Computed values

Crystal  Space group  System  Theory  Remark  Result
Ba4CuIrZn2  P-6m2  -  r²SCAN  -  a 4.484 Å; c lattice constant 17.19 Å; ρ 5.192 g/cc; average distance from each atom to its closest neighbor 2.960 Å; smallest interatomic separation 2.589 Å
AuIrMg4RhRu  P2/m  -  GGA-PBEsol  -  formation enthalpy -0.24 eV per atom
Ba5CaMg4(101)  P4/mmm  thickness t = 8.4 Å  GGA-PBEsol  -  work function φ 2.63 eV
NbSe4Sn  C2/m  ultrathin sheet, 1L nanosheet  rev-vdW-DF2  -  formation enthalpy -0.45 eV per atom
Ba4Bi2O  P21/m  neutral Bi vacancy (11-fold site), 28-atom cell  r²SCAN  -  mean outward displacement of first-shell atoms from the defect site 0.046 Å; maximum host-atom displacement 0.356 Å
GaSrZn  P63/mmc  -  HISS+SOC  -  density of states N(E) averaged over approximately EF ± 0.2 eV 0.655 states/eV per atom
Al2Y3  P4/mbm  V_{Y}^0 (4-fold site), 30-atom supercell, Al-rich conditions  GGA-PBEsol  -  defect formation enthalpy ΔHf 1.64 eV
Ag7Cr  Fm-3m  Ag_{Cr}^0, 32 atoms/cell  r²SCAN  -  density of states N(E) averaged over approximately EF ± 0.4 eV 0.283 states/eV per atom; spin polarisation in the vicinity of the Fermi level -4.55 %; total spin moment per cell 13.52 μB; highest spin moment of any atom 4.160 μB
BNb2Ru6(111)  Fm-3m  thickness t = 13.6 Å  HSE  -  density of states N(E) averaged over approximately EF ± 0.2 eV 0.463 states/eV per atom
BiClO2Sr  P21/m  -  MACE-MPA-0 (machine-learned potential)  -  formation enthalpy -2.18 eV per atom
AlCrMnO4 spinel  Imma  -  MVS  -  highest spin moment of any atom 4.452 μB
AuPd2Sn4  R-3m  Au_{Pd}^0, 28 atoms/cell  rev-vdW-DF2  -  density of states N(E) averaged over approximately EF ± 0.4 eV 0.355 states/eV per atom
MoPt2Si3  Pmc21  Cu_{Pt} (10-fold site), on 1 of 8 sublattice sites  PET-OMat-S (machine-learned potential)  -  substitution energy E_sub 1.31 eV
CuHfP2  P4/nmm  -  r²SCAN  -  formation enthalpy -0.76 eV per atom
Ni2RhRu3  Pm  -  GGA-PBEsol  doubtful: it relaxed to a cell whose proportions differ from the given one's by over 8%  calculated VBM–CBM gap 0.00 eV
Fe3Ni  R-3m  (0001) surface, 5.7 Å film  HSE  -  total magnetic moment per atom 2.52 Bohr magnetons per atom
Mo2Al  P-3m1  -  r²SCAN  -  atomic volume 15.3 Å³/atom
Cu2ZnGeS2Te2  Fmm2  Si substituting for Ge, 1 in 4  HSE  -  substitution energy E_sub -0.43 eV
Cl7Nb3Te  P-3m1  -  PET-OMAD-S+D3(BJ) (machine-learned potential)  -  atomic volume 21.9 Å³/atom
In4La2MgZn3  C222  Cd_{In} (site 2 of 3), on 1 of 12 sublattice sites  r²SCAN  -  density of states N(E) averaged over approximately EF ± 0.4 eV 0.341 states/eV per atom
CoRh2W(010)  Ama2  thickness t = 9.2 Å  GGA-PBEsol  -  average distance from each atom to its closest neighbor 2.498 Å; height difference between the highest and lowest nuclei in the film 7.556 Å; smallest interatomic separation 2.422 Å
GaF3  -  (10-10) film, about 7 Å thick  GGA-PBEsol  -  a 4.988 Å; lattice constant b 13.12 Å; average distance from each atom to its closest neighbor 1.804 Å; height difference Δz between the highest and lowest atoms 8.317 Å
Al7NiRu6  R-3  In_{Al} (next to 2 Ni and 6 Ru), on 1 of 14 sublattice sites  TM  -  density of states N(E) averaged over approximately EF ± 0.4 eV 0.703 states/eV per atom
Ca2GaSi  Amm2  -  MS-B86bl  doubtful: it includes the strain energy of another functional's geometry  formation enthalpy -0.48 eV per atom